Within DFT (LDA), hcp lead (P6_3/mmc, #194) is found to have a calculated band gap of 0.00 eV. When Pb (Fm-3m) is measured, the band gap is 0 eV (a metal, no gap). rhombohedral barium titanate ((0001)-plane biaxial strain: +1.5%) was studied in DFT-HSE06, where its calculated band gap equals 4.14 eV. When BaTiO3 (P4mm) is measured, the band gap is 3.2 eV (undoped).